DFT results

[r²SCAN+D3(BJ)-ATM] Nb2W2SSe7 (P3m1): computed energy gap = 0.00 eV
[PBE] TaNbO5 (Pmm2), -0.5% uniaxial strain along [001]: harmonic mean of the directional hole effective masses = 1.878 m₀, strain-induced change in total energy = 0.300 meV atom⁻¹, uniaxial normal stress (compression negative) = -1.383 GPa
[PBEsol] LiAlHf2O6 (Pmm2): atomic volume = 12.5 Å³/atom
[PBE] Zn6AlSb (R-3m): ΔHf = 0.11 eV per atom
[r²SCAN+SOC] In6GaSb (P-6m2) (remark: doubtful: it includes the strain energy of another functional's geometry): ΔHf = 0.08 eV per atom
[LDA] NbMoB4 (Pmmm): atomic volume = 8.8 Å³/atom
[PBE] Sr2TiSnO6 (P4/mmm) (remark: doubtful): harmonic mean of the directional hole effective masses = 1.140 m₀
[HSEsol] HfSSe (P3m1): computed energy gap = 1.17 eV
[SevenNet-l3i5 (machine-learned potential)] BaSrHf2O6 (Fm-3m) (remark: without LO-TO splitting): highest-frequency Γ mode without LO–TO splitting = 812 cm^-1
[PBEsol] TaWSe4, sheet, on the lattice of TaWS4: workfunction = 5.36 eV
[PBE] Mg2CdZnTe4 (R3m): ΔHf = -0.66 eV per atom
[SevenNet-0 (machine-learned potential)] Cs2Ga2SO3 (R-3m): atomic volume = 22.6 Å³/atom
[PBEsol] CsCNS (Pnma), +1% biaxial strain in the (001) plane (remark: doubtful): harmonic mean of the directional hole effective masses = 4.989 m₀
[r²SCAN+D3(BJ)] Ta2TiMoS8 (Pmm2), +1% biaxial strain in the (010) plane: density of states within about 0.4 eV of the Fermi energy = 0.571 states/eV per atom, strain-induced change in total energy = 2.784 meV atom⁻¹, average in-plane stress (tensile positive) = 2.474 GPa
[PET-OMAD-S (machine-learned potential)] Hf2CAs (R-3m): G_VRH = 100.3 GPa, modulus of elasticity (Hill average) = 251.3 GPa, C11 = 291.8 GPa, C12 = 94.04 GPa, C13 = 116.2 GPa, C33 = 289.6 GPa
[SCAN] WVGeSi3 (P4mm) (remark: doubtful: it includes the strain energy of another functional's geometry): ΔHf = -0.24 eV per atom
[PBE] cubic RbCdCl3 (Pm-3m), on the lattice of CsCdCl3: lowest Γ-point phonon frequency excluding acoustic modes (imaginary reported as negative) = 31.54 cm^-1
[Stillinger-Weber (force field)] Mo2SeS3, sheet, +0.8% uniaxial strain along a shortest lattice vector: strain-induced change in total energy = 0.559 meV atom⁻¹, in-plane uniaxial stress (+ tensile, − compressive) = 0.768 N/m
[PET-MAD-S 1.6+D3(BJ) (machine-learned potential)] BiAsSe2Te (R3m): ΔHf = -0.25 eV per atom
[PBEsol] MoP2 (P63/mmc): atomic volume = 14.8 Å³/atom
[PBE] NiAs-type MoN (P63/mmc), -2.4% uniaxial strain along [0001]: density of states within about 0.2 eV of the Fermi energy = 0.460 states/eV per atom, average Fermi velocity = 6.808 10⁵ m/s, strain-induced change in total energy = 12.12 meV atom⁻¹, uniaxial normal stress (compression negative) = -16.23 GPa
[revTPSS] CoNiCu2 (Imm2): computed energy gap = 0.00 eV
[HSE06@PBE] GaAlN2 (P3m1), +2% uniaxial strain along [0001]: computed energy gap = 3.86 eV
[rigid-ion Morse (force field)] BaSrZr2O6 (Amm2) (remark: doubtful): atomic volume = 14.6 Å³/atom